Calculated properties

r2SCAN+rVV10 gives S substituting for Mo at the coincidence interface of tetragonal MoSi2(110) with two sheets of graphene (one solute atom per 0.71 nm², matched at 4:13 surface cells, rotated by 13.9°, graphene strained by 2.1% and 1.8%) (remark: not checked against measurements; an idealized interface, with no sites tried inside the graphene) an E_seg^FS, substitutional solute from bulk MoSi2 to the MoSi2 fracture surface (negative = bound) of -6.55 eV.

DFT-r2SCAN gives Si substituting for Mo at the coincidence interface of tetragonal MoSi2(110) with Ru(0001) (one antisite atom per 1.24 nm², matched at 7:19 surface cells, rotated by 4.2°, Ru strained by 1.6% and 1.3%) (remark: not checked against measurements; an idealized interface, with no sites tried inside the Ru; a lower structure may exist; a lower, rearranged form isn't counted; the conductor would break within itself first) a fracture-surface segregation energy of an antisite atom in MoSi2, from a bulk substitutional site to the MoSi2 fracture surface, negative if bound of -4.94 eV.

DFT-r2SCAN predicts that Si substituting for Mo at the coincidence interface of tetragonal MoSi2(110) with TiN(001) (one antisite atom per 1.06 nm², matched at 6:12 surface cells, rotated by 1.7°, TiN strained by 2.7% and -3.8%) (remark: not checked against measurements; an idealized interface, with no sites tried inside the TiN) has a fracture-surface segregation energy of an antisite atom in MoSi2, from a bulk substitutional site to the MoSi2 fracture surface, negative if bound of -4.86 eV.